| Compound | Symmetry | Functional | Mass per unit volume [g/cm³] | Energy above the convex hull of competing phases [meV per atom] | Cohesive energy Ec [eV/atom] | DOS at the Fermi level [per eV per atom] |
|---|---|---|---|---|---|---|
| AuPt | P4/nmm, tetragonal | DFT-r2SCAN | 19.90 | 31 | 4.52 | 0.84 |
| SnAuTh | P3m1, trigonal | DFT-r2SCAN | 11.66 | 14 | 4.94 | 0.57 |